{"formula": "4H-SiC", "sg": "P63mc", "case": "interstitial Ti, 4H polytype, charge 0, spin 1, about Cs symmetry", "xc": "DD-PBE0 on HSE06 geometries", "remark": "the ground state is unsure", "net spin magnetization summed over all C sites [electrons]": 0.52, "net spin magnetization summed over all Si sites [electrons]": 0.51, "net spin magnetization summed over all Ti sites [electrons]": 0.97}